Calculated properties

| crystal | case | theory | remark | result |
|---|---|---|---|---|
| amorphous In-Ga-Zn-O (In:Ga:Zn = 2:1:1) | O atom (neighbours Ga at 1.91 Å (which has 5 O), In at 2.06 Å (5 O), In at 2.09 Å (5 O)), defect-free quenched configuration #1 | HSE06 ΔSCF on r2SCAN geometries | not checked against measurements; a learned potential made the glass | O 1s XPS binding energy shift vs. the mean over O atoms in the defect-free film 0.07 eV |
| clean (100) surface of TiN | reaction [C2H3O2]* + HfCl4 → Cl* + [C2H3O2]HfCl3* at a full inhibitor layer of acetic acid (bound by AcOH → C2H3O2* + ½ H2; 5.6 per nm²), cell footprint 1.78 nm², gas pressure set to 10 Pa | transition-state theory on rev-vdW-DF2//r2SCAN+rVV10 | not checked against measurements; from a constrained structure, not a true saddle; with estimated vibrations | Arrhenius activation energy of the reaction from the adsorbed state at 250 °C 1.44 eV; log10 of the rate constant from the adsorbed state in s⁻¹ at 250 °C -2.3; log10 of the reactive sticking coefficient at 250 °C -17.1 |